| Crystal | System | Theory | Remark | Harm. freq. [cm⁻¹] | Harmonic frequency with H replaced by D [cm⁻¹] |
|---|---|---|---|---|---|
| α-cristobalite SiO2(101) with 4.9 single silanols per nm² | band of the torsion of OH bonded to Si (one mode per cell) at the reacting site before the step O-HfCl3* + NH3 → O-HfCl2(NH2)* + HCl (earlier: HfCl4 binds at O-H and loses Cl as HCl), 1.6 nm² cell | r²SCAN+rVV10 | such values missed their lab check in r2SCAN+rVV10 | 509 | 369 |
| hydroxylated α-Al2O3(0001), with 15.3 bridging OH per nm² | band of the O-H stretch of hydrogen-bonded OH bonded to two Al (mixed with the O-H stretch of weakly hydrogen-bonded OH bonded to two Al; the highest in wavenumber of 3 such; one mode per cell) at the reacting site after the step O-H* + SiMe3Cl → O-SiMe3* + HCl, 1.4 nm² cell | r²SCAN+rVV10 | such values missed their lab check in r2SCAN+rVV10; the product may have lower forms | 3842 | 2796 |